Calculated properties

Crystal & System & Theory & ε$_{⊥}$(0) relative to c at fixed strain & Static k value along c at fixed strain \\
\hline
wurtzite AlN with Mg and Hf substituting for 25% and 25% of all cations, respectively, and occupying entire [0001] cation columns & stress-free, Al24Mg12Hf12N48 cell & r2SCAN+rVV10 & 9.00 & 16.22 \\